Computed values

Within HSE06, Na2GeS3 (space group P21/c) is found to have a calculated direct gap Eg^dir of 3.68 eV.
Within r2SCANh, rhombohedral perovskite LaGaO3 is found to have a calculated direct gap Eg^dir of 5.58 eV, a density of 7.28 g/cc and an energy relative to competing phases of -18 meV atom⁻¹. Experiment gives LaGaO3 (orthorhombic perovskite, Pnma) a band gap of 4.4 eV. Experiment gives LaGaO3 (perovskite, Pnma) a density of 7.208 g/cm³ (from unit-cell volume).
Within HSE06, Nd2O2(O2) (space group C2/m) (remark: 4f levels left out) is found to have a calculated direct gap Eg^dir of 5.49 eV.
Within HSE06, tetragonal KNaGdTaO5 (space group P4/nmm) is found to have a calculated direct gap Eg^dir of 4.86 eV.
Within HSE06+D3, HgO (space group P3221) is found to have a calculated direct gap Eg^dir of 2.86 eV, a density of 11.02 g/cc and an energy relative to competing phases of -269 meV atom⁻¹. In experiments on HgO (P3221), the density is 11.14 g/cm³ (trigonal).
tetragonal LaBiO2I2 (space group P4mm) was studied in HSE06, where its calculated direct gap Eg^dir equals 2.76 eV.
cubic BaSrInSbO6 (space group F-43m) was studied in HSE06, where its calculated direct gap Eg^dir equals 2.87 eV.
Within r2SCANh, orthorhombic In2AlN3 (space group Cmc21) is found to have a calculated direct gap Eg^dir of 2.02 eV, a calculated Eg^SOC of 2.02 eV, a density of 6.13 g/cc and an energy relative to competing phases of 11 meV atom⁻¹.
orthorhombic NaCd2InS4 (space group Pmn21) was studied in HSE06, where its calculated direct gap Eg^dir equals 2.62 eV, its density equals 3.89 g/cc and its energy relative to competing phases equals 5 meV atom⁻¹.
orthorhombic K2AuP (space group Cmcm) was studied in HSE06, where its calculated direct gap Eg^dir equals 1.50 eV.
Cu2CdSnTe2S2 (space group C2) was studied in HSE06, where its calculated direct gap Eg^dir equals 0.97 eV, its density equals 5.48 g/cc and its energy relative to competing phases equals 26 meV atom⁻¹.
Within HSE06, hexagonal Sr3Rh(CN)3 (space group P63/m) is found to have a calculated direct gap Eg^dir of 1.81 eV.
orthorhombic MgGa2SiN4 (space group Pmn21) was studied in HSE06, where its calculated direct gap Eg^dir equals 4.57 eV.
monoclinic LaMoO4 (space group P21/c) was studied in HSE06, where its calculated direct gap Eg^dir equals 2.14 eV and its calculated Eg^SOC equals 2.12 eV.
tetragonal ordered BeSn0.5Ge0.5As2 (space group I-4) was studied in HSE06, where its calculated direct gap Eg^dir equals 1.62 eV.
Within HSE06, Ba9Nb2O(CN2)N8 (space group P-1) is found to have a calculated direct gap Eg^dir of 2.79 eV.
Within HSE06, tetragonal RbGe (space group I41/acd) is found to have a calculated direct gap Eg^dir of 1.77 eV.
Within HSE06, Ba4Zr3O10 (space group I4/mmm) is found to have a calculated direct gap Eg^dir of 4.89 eV.
Within r2SCANh, TlTiTaO5 (space group Pnma) is found to have a calculated direct gap Eg^dir of 3.77 eV, a calculated Eg^SOC of 3.76 eV, a density of 7.39 g/cc and an energy relative to competing phases of 8 meV atom⁻¹.
tetragonal ordered AlSb0.5P0.5 (space group I-42d) was studied in HSEsol, where its calculated direct gap Eg^dir equals 1.71 eV, its density equals 3.57 g/cc and its energy relative to competing phases equals 34 meV atom⁻¹.
Mg2Ge2As3P (space group C2) was studied in HSE06, where its calculated direct gap Eg^dir equals 1.77 eV.
Within HSE06, tetragonal AgAlGeTe4 (space group I-4) is found to have a calculated direct gap Eg^dir of 1.76 eV.
Sr3La4O9 (space group Cc) was studied in HSE06, where its calculated direct gap Eg^dir equals 5.36 eV, its density equals 6.14 g/cc and its energy relative to competing phases equals 59 meV atom⁻¹.
CuAu2PO4 (space group P1) was studied in HSE06, where its calculated direct gap Eg^dir equals 1.77 eV, its calculated Eg^SOC equals 1.40 eV, its density equals 7.57 g/cc and its energy relative to competing phases equals 266 meV atom⁻¹.